Simulation summary

RbKCaH₄ (I4mm), neutral Ca vacancy (V_Ca), 35-site supercell | DSH | theoretical largest Eg near the Fermi energy: 2.109 eV | net spin magnetization integrated over the cell: 2 μ_B | largest on-site spin moment: 0.325 μ_B
CaGe₄O₉ (C2) | PBEsol+D3(BJ) (remark: doubtful: it includes the strain energy of another functional's geometry) | ΔEf: -1.92 eV/atom
BeZn2Te3, (100) film, about 8 Å thick ({110} on the underlying cubic axes), with O for the outermost Te | DFT (r2SCAN) | theoretical band-gap energy: 1.53 eV
RbBS₂(10-10) surface (R-3c), t_film = 7.6 Å | hybrid DFT (HSE06) | mean nearest-neighbor separation: 2.110 Å | slab thickness between the outermost nuclei: 6.202 Å | shortest interatomic distance: 1.656 Å
ordered Ge₀.₅Si₂.₅C (P3m1), P-for-C substitution (P_C) (next to 4 Si), 1/8 substitution | hybrid DFT (HSE06) (remark: doubtful: it includes the strain energy of another functional's geometry) | ΔE_sub: -0.72 eV
YCoAl₅ (P4/mmm) | hybrid DFT (HSE06) | density of electronic states g(E) within roughly 0.4 eV on either side of the Fermi level: 0.239 states/eV per atom
MgRh2Al (P4/mmm), (110) surface, 6.4 Å film | r2SCAN+SOC | γ_surf: 2.02 J m-2
SrTa₂O₆(0 1 0) surface (C2/m), t_film = 5.8 Å | DFT-PBEsol | γ_surf: 0.96 J m-2
AuSn3Sb (P1), neutral O interstitial, 30-atom cell | DFT (r2SCAN) | density of electronic states g(E) within roughly 0.4 eV on either side of the Fermi level: 0.406 states/eV per atom
SrNiTeO₆(11-20) surface (P312), t_film = 7.5 Å | SCAN+rVV10 (remark: doubtful: the cells may be in different spin or electronic states, so their differences needn't come from the stated change) | theoretical Eg (direct): 0.562 eV
RbHg₂F₅ (Immm) | revM11 | theoretical largest Eg near the Fermi energy: 8.761 eV | theoretical HOMO-LUMO energy gap ΔEHL: 8.761 eV
Mg₃Cd₄S₆Se (Cm), neutral Cd vacancy (V_Cd) (site 4 of 4), 28-site supercell | hybrid DFT (HSE06) | theoretical largest Eg near the Fermi energy: 1.765 eV | theoretical HOMO-LUMO energy gap ΔEHL: 0.548 eV | net spin magnetization integrated over the cell: 2 μ_B | largest on-site spin moment: 0.432 μ_B
SnPtO₄(1 1 0) surface (I4₁md), t_film = 6.9 Å | MACE-MPA-0 (machine-learned potential) | γ_surf: 1.25 J m-2
Tl₄InI₅, (010) slab, about 10 Å thick, with silver in place of the outermost indium | hybrid DFT (HSE06) | valence band maximum below the vacuum level: 5.41 eV
Mg4IrRh3 (R-3m), Al substituting for Mg (next to 3 Ir and 5 Rh), 1 in 16 | hybrid DFT (HSE06) | ΔE_sub: -1.90 eV
ordered In₀.₅Al₀.₅P₀.₅As₀.₅ (I2₁2₁2₁), neutral Al vacancy (V_Al), 32-atom supercell, referenced to the pure elements | r2SCAN+D3(BJ)-ATM (remark: doubtful: it includes the strain energy of another functional's geometry) | energy of formation: 5.03 eV